Calculated properties

When the aqueous cleavage of the Si-O bond of SiF3-OAl(OH)3⁻ (a cluster model of a silicate of Al) by acid hydrolysis with H3O⁺ (explicit solvation by 3 further H2O, 1 mol dm⁻³ etchant, by an associative mechanism) is calculated with ωB97M-V/SMD//B3LYP-D4 (remark: this method missed its lab check; includes the metal's uptake of water; the metal may hold too few waters; forms with a further bridge, which can be much lower, were left out), the free energy of the product complex with respect to the isolated reactants at 25 °C is 7.1 kJ mol⁻¹.
We ran rev-vdW-DF2 on Rh–(cyclic CH2CHCHCHCHCH) fragment on the Rh(100) surface (remark: a bond is so stretched that an adsorbate may be little more than its pieces) and found that its total net Bader charge summed over the adsorbate atoms is -0.21 e, its ΔΦ_ads at an area of 1.16 nm² per adsorbate is -0.91 eV and its ω_max of the adsorbate (harmonic) is 3075 cm⁻¹.
When an ordered monolayer of the sulfonic acid C6H6O3S (R-SO3H → RSO3* + H*, R = phenyl, H* on a surface anion) on clean monoclinic ZrO2(001) (Γ = 3.73 molecules nm⁻², 1/cell) is calculated with rev-vdW-DF2 (remark: this kind of calculation missed its lab check; such changes were mostly too negative; the surface may rebuild to a lower form; includes a rearrangement of the surface), the change in work function after coating, taken as the vacuum-level step with band bending neglected is -2.06 eV.
We ran DFT-HSE06 on Pb on Cd's site in zinc-blende CdTe (F-43m) and found that its emission FWHM at room temperature for electron capture in charge state +1 is 0.28 eV.
We ran HSE06 (partly with r²SCAN force constants) + T-matrix and Boltzmann transport on Ca on C's site in 3C-SiC (F-43m) (charge +2, Ca relaxed off the site, no free-carrier scattering, 1e20 defects/cm³) (remark: the same calculation in r2SCAN missed its lab check on dopants that give free carriers; the defect's scattering is probably a little low; may not be converged in the phonon mesh; from a small supercell, whose images affect the defect strongly) and found that its decrease in the lattice contribution to the thermal conductivity at room temperature is 65 % and its defect-induced thermal resistivity at room temperature is 3.5 m K/kW.
We ran r²SCAN-D4//ωB97X-D3(BJ) on the gas-phase dissociative electron attachment e⁻ + SiCl3(hmds) → SiCl2(hmds) + Cl⁻ (hmds: bis(trimethylsilyl)amido) (remark: not checked against measurements) and found that its thermodynamic threshold energy at 0 K is 0.92 eV.
When the etch step (*Si)(*SiH)2Si(CH3) + HCl(g) → (*Si)(*SiH)SiCl(CH3) + *SiH2 (HCl breaking the Si-Si chain bond) on (110)-oriented silicon in which every top surface atom carries one H atom (computational cell spanning 1.25 nm² in the surface plane) is calculated with transition-state theory on RPBE//r²SCAN+rVV10 (remark: r2SCAN+rVV10 missed its lab check on barriers), the log10 of the reaction rate per free site in s⁻¹ from the gas phase at 1 Torr and 25 °C is -32.7, the log10 of the reaction rate per free site in s⁻¹ from the gas phase at 1 Torr and 250 °C is -17.5 and the log10 of the reaction rate per free site in s⁻¹ from the gas phase at 1 Torr and 600 °C is -9.3.
We ran TASK on an Al vacancy near the interface of SiO2 on the polar faces of Al0.25Ga0.75N (5.9 Å into the Al0.25Ga0.75N from interface 1, the metal face, (0001), of Al0.25Ga0.75N against SiO2, at a site bonded to 4 N) (remark: one site in one model; not converged with the cell's size; an unsure charge correction; the same calculation in HSE06 missed its lab check) and found that its effective Hubbard correlation energy U of the defect at charge -2 is 0.51 eV.
When an H atom (neighbours Zn at 1.76 Å (which has 3 O), Zn at 1.94 Å (3 O), In at 2.10 Å (5 O); nearest O at 2.68 and 2.69 Å) at an O vacancy holding two H (charge +2; as one H on metal and a hydroxyl; the missing O was bonded to 1 In and 3 Zn; nearest metals Zn at 1.9 Å, Zn at 2.0 Å, In at 2.2 Å, Zn at 2.2 Å and Zn at 2.8 Å) in amorphous In-Zn oxide (In:Zn = 1:2) is calculated with DFT-r2SCAN (remark: such values missed their lab check, which had only other elements; a learned potential made the glass), the C_Q (e²qQ/h) of ²H is 0.031 MHz and the η (EFG) is 0.83.
When an In atom (with a share of the trapped electrons; neighbours O at 2.13, 2.24, 2.25 and 2.31 Å; nearest metal Ga at 2.78 Å; 2.2 Å from the defect) at an O vacancy (charge 0; the missing O was bonded to 3 Ga; nearest metals Ga at 1.5 Å, In at 2.2 Å, Ga at 2.8 Å, Ga at 2.9 Å and Ga at 3.4 Å) in amorphous In-Ga oxide (In:Ga = 1:2) is calculated with r²SCAN ΔSCF (remark: not checked against measurements; a learned potential made the glass), the In 3d core-level shift (CLS) from the mean In binding energy in the pristine film is -0.52 eV.
We ran HISS + one-dimensional multiphonon theory with HSE06 coupling on a nitrogen interstitial in zinc blende GaAs (total spin moment of 1 μB in the 0 charge state and 0 μB in the -1 charge state) (remark: from an extrapolated curve; such values missed their lab check badly, and real capture can be far faster) and found that its electron trapping cross-section at room temperature, direct multiphonon mechanism, trap charge 0 before capture is 3.7e-16 cm².
When an O atom (neighbours Ga at 1.83 Å (which has 4 O), Ga at 1.84 Å (4 O), Zn at 1.99 Å (4 O)) in amorphous In-Ga-Zn oxide (In:Ga:Zn = 1:3:6) (defect-free, quenched sample 7, 1 eV broadening, energy scale calibrated to ZnO's measured peak) is calculated with r²SCAN with half a core hole (remark: such values missed their lab check; a learned potential made the glass), the rising-edge energy at 0.25 Mb in the O K-edge absorption spectrum is 532.98 eV, the E_centroid (O K-edge XAS, 528–548 eV) is 539.32 eV, the X-ray absorption peak energy E_p (O K edge, 1st of 3 peaks) is 535.1 eV, the O K-edge photoabsorption peak location (no. 2 of 3) is 536.3 eV and the photon energy at the 3rd of 3 O K-edge absorption maxima is 538.4 eV.